{"compound": "ruthenium silicide Ru₂Si", "space_group": "Pnma", "system": "off-center O on the Ru site, Ru (4c), 1NN: Si, 2.45 Å", "method": "r2SCAN + defect scattering theory", "remark": "not checked against measurements", "direction-averaged residual resistivity per atomic percent in the dilute limit [μΩ cm per at.%]": 36.0, "Δρ0,a/c in the dilute limit [μΩ cm per at.%]": 45.2, "b-axis residual resistivity per atomic percent in the dilute limit [μΩ cm per at.%]": 23.8, "Δρ0,c per at.% in the dilute limit [μΩ cm per at.%]": 39.0}
{"compound": "intermetallic CuAl₂", "space_group": "I4/mcm", "system": "Ti-for-Al substitution (Ti_Al)", "method": "LAK + defect scattering theory", "remark": "not checked against measurements", "direction-averaged residual resistivity per atomic percent in the dilute limit [μΩ cm per at.%]": 11.2}
{"compound": "Rh", "space_group": "Fm3̄m", "system": "Zr substitutional (Zr_Rh)", "method": "LAK + defect scattering theory", "residual resistivity increase per at.% of defects, dilute limit [μΩ cm per at.%]": 2.81}
{"compound": "palladium silicide PdSi", "space_group": "Pnma", "system": "Cl-for-Si substitution (Cl_Si)", "method": "r2SCAN + defect scattering theory", "remark": "not checked against measurements", "direction-averaged residual resistivity per atomic percent in the dilute limit [μΩ cm per at.%]": 38.6, "Δρ0,a/c in the dilute limit [μΩ cm per at.%]": 31.6, "b-axis residual resistivity per atomic percent in the dilute limit [μΩ cm per at.%]": 36.0, "Δρ0,c per at.% in the dilute limit [μΩ cm per at.%]": 48.2}
{"compound": "Al3Nb", "space_group": "I4/mmm", "system": "chlorine-on-aluminum substitution, Al(4d) site in the D0_22 phase", "method": "PBEsol + defect scattering theory", "remark": "not checked against measurements; only the initial slope, as a whole at.% may add far less; may not be converged with the cell's size", "direction-averaged residual resistivity per atomic percent in the dilute limit [μΩ cm per at.%]": 170}
{"compound": "rhodium silicide RhSi", "space_group": "Pnma", "system": "P interstitial (Pᵢ)", "method": "PBEsol + defect scattering theory", "remark": "not checked against measurements; only the initial slope, as a whole at.% may add far less; a host atom left its site as it relaxed; may depend on the cell's size; may not be converged with the cell's size", "direction-averaged residual resistivity per atomic percent in the dilute limit [μΩ cm per at.%]": 210}
{"compound": "tantalum silicide TaSi₂", "space_group": "P6₂22", "system": "Ta monovacancy (V_Ta)", "method": "r2SCAN + defect scattering theory", "remark": "not checked against measurements", "direction-averaged residual resistivity per atomic percent in the dilute limit [μΩ cm per at.%]": 68.9, "Δρ0,a/c in the dilute limit [μΩ cm per at.%]": 86.3, "Δρ0,c per at.% in the dilute limit [μΩ cm per at.%]": 34.1}
{"compound": "intermetallic NiAl", "space_group": "Pm3̄m", "system": "P interstitial (Pᵢ)", "method": "LAK + defect scattering theory", "remark": "not checked against measurements; may depend on the cell's size", "residual resistivity increase per at.% of defects, dilute limit [μΩ cm per at.%]": 14.1}
{"compound": "intermetallic Al₃Li", "space_group": "Pm3̄m", "system": "Al-on-Li antisite (Al_Li)", "method": "RPBE + defect scattering theory", "remark": "not checked against measurements", "residual resistivity increase per at.% of defects, dilute limit [μΩ cm per at.%]": 1.71}
{"compound": "Ru", "space_group": "P63/mmc", "system": "off-center O on Ru's site", "method": "r2SCAN + defect scattering theory", "remark": "another form has nearly the same energy", "direction-averaged residual resistivity per atomic percent in the dilute limit [μΩ cm per at.%]": 7.68, "Δρ0,a/c in the dilute limit [μΩ cm per at.%]": 8.14, "Δρ0,c per at.% in the dilute limit [μΩ cm per at.%]": 6.75}
{"compound": "tungsten silicide WSi₂", "space_group": "I4/mmm", "system": "Ge-for-Si substitution (Ge_Si)", "method": "r2SCAN + defect scattering theory", "remark": "not checked against measurements; only the initial slope, as a whole at.% may add far less; may not be converged with the cell's size", "direction-averaged residual resistivity per atomic percent in the dilute limit [μΩ cm per at.%]": 0.146, "Δρ0,a/c in the dilute limit [μΩ cm per at.%]": 0.117, "Δρ0,c per at.% in the dilute limit [μΩ cm per at.%]": 0.204}
{"compound": "cobalt silicide CoSi", "space_group": "P2₁3", "system": "Al-for-Co substitution (Al_Co)", "method": "LAK + defect scattering theory", "remark": "not checked against measurements; only the initial slope, as a whole at.% may add far less; may not be converged with the cell's size", "residual resistivity increase per at.% of defects, dilute limit [μΩ cm per at.%]": 2050}